DFT results

| Crystal | Space group | Theory | Remark | Cs2AuBi–Cs2AgBi mixing energy (Cmcm endmembers as reference) [meV atom⁻¹] |
|---|---|---|---|---|
| Cs8Ag3AuBi4 | C2/m | HSE | doubtful: it includes the strain energy of another functional's geometry | 1.046 |